Simulation summary

compound; symmetry; system; functional; remark; result
ordered Hg0.5Zn0.5BeS2; I-42m; temperature: 300; r2SCAN; -; "average LTC at 300 K excluding isotope scattering, from r2SCAN Boltzmann transport calculations 6.50 W/m-K; four-phonon contribution to the total scattering rate of heat-carrying phonons at 300 K (BTE, r2SCAN) 13.9 %; cutoff MFP giving half of the total lattice thermal conductivity at 300 K by the BTE with the r2SCAN meta-GGA 42.6 nm"
Cs2MgSnCl6; Fm-3m; temperature: 600, bands: hse06, carriers: holes, doping: 19; strained cells' stresses (r2SCAN); -; longitudinal elastic constant cl (input to AMSET) 51 GPa
BiMo3Te3 (001) surface; Imma; -; r2SCAN+rVV10; -; E_surf 0.20 J/m²
LiLuMg18S4Se16; P3m1; -; HSE06; -; calculated energy gap 0.74 eV
Al6Ni6O18SrTi; R-3; -; r2SCAN+U; -; E_form -2.53 eV atom⁻¹
AlAsSi2; R3m; -; r2SCAN; -; "mass density 3.05 g/cc; atomisation energy per atom 4.23 eV atom⁻¹; N(EF) 0.063 per eV per atom"
MnO4Pb2; Pbam; temperature: 300; Boltzmann equation in PET-OMat, on a structure that the potential relaxed and DFT didn't; -; "isotropic average of the lattice thermal conductivity κl at 300 K from MLP-based BTE calculations 1.95 W/m-K; κL along the highest-κL direction (BTE, MLIP, 300 K) 3.09 W/m-K; κL along the lowest-κ direction at 300 K (MLIP, BTE) 1.34 W/m-K; lattice thermal conductivity anisotropy ratio κ_max/κ_min at 300 K (BTE, machine-learned potential) 2.30; mean lattice contribution to the thermal conductivity at 300 K with all elements monoisotopic (Boltzmann equation, machine-learnt potential) 1.96 W/m-K; mean relative phonon linewidth at 300 K (BTE, machine-learning potential) 3.30 %"
K5O4Ta; P4/nbm; -; r2SCAN; -; "smallest principal plasma frequency ħω_p 0.59 eV; second-largest principal plasma energy ħω_p as a fraction of the largest 1; solar absorptance of a flat surface 56 %; visible light transmission (VLT) at 10 nm film thickness 89 %; negative of the ratio of the real to the imaginary part of the permittivity at 633 nm 0.20; optical reflectance for 633 nm light 29 %"
Fe2Nb4O11Sr3; P4/mmm; -; r2SCAN; the magnetic order is undecided; "maximum atomic magnetic moment μ_max 2.13 μB; net magnetization 0.00 T; magnitude of the spin polarisation P at the Fermi energy 0.00 %; min(E_non-FM) − EFM -1 meV per magnetic atom"
C17H50Br; P1; -; r2SCAN, from the optical spectrum; -; ħω_p (Drude) 1.12 eV
Cu3Pd2; I4/mmm; -; r2SCAN; -; net magnetic moment μ 0.00 Bohr magnetons per atom
post-perovskite CaO3Pt (001) surface; -; -; r2SCAN; -; E_surf 1.74 J/m²
Ga3LiMg6; P63mc; -; r2SCAN; -; net magnetic moment μ 0.00 Bohr magnetons per atom
Ag3Au2Rb; P6/mmm; -; PBEsol; -; 300 K resistivity of 8-nm-wide square nanowires calculated with spin-orbit interaction 15.8 μΩ-cm
LaYNi4As4; P4/mmm; -; r2SCAN; -; a* − b* 1.0
KNiO2; Pbca; -; r2SCAN+U; -; "rigidity modulus 27 GPa; E 70 GPa"
Heusler Ag2LiSn (331) surface; -; -; r2SCAN; -; E_surf 0.74 J/m²
BiNb3Pb4Te2; P4/mmm; -; r2SCAN+rVV10; -; "mass density 9.73 g/cc; formation energy with respect to competing phases 70 meV/atom; atomisation energy per atom 4.18 eV atom⁻¹; N(EF) 0.62 per eV per atom"
CuMoO7W; C2; -; r2SCAN; -; cell volume per atom 13.2 A^3/atom
Bi4Hf3Ir3LuNi; R3m; -; r2SCAN+rVV10; -; "mass density 13.92 g/cc; formation energy with respect to competing phases 36 meV/atom; atomisation energy per atom 5.86 eV atom⁻¹"
O2TeTi2; C2; -; r2SCAN+U; -; net magnetic moment μ 0.41 Bohr magnetons per atom
Be4LiPd; F-43m; -; r2SCAN; -; "mass density 4.32 g/cc; formation energy with respect to competing phases 5 meV/atom; atomisation energy per atom 3.76 eV atom⁻¹; N(EF) 0.31 per eV per atom"
Sc3Se4; Cmmm; -; r2SCAN; -; minimum eigenvalue of the electron-phonon resistivity tensor ρe-ph at 300 K 27.19 μΩ-cm
Ra2SiO4; Pnma; -; DD-RSH-CAM with spin-orbit coupling; -; calculated DD-RSH-CAM minimum direct gap minus fundamental gap 0.15 eV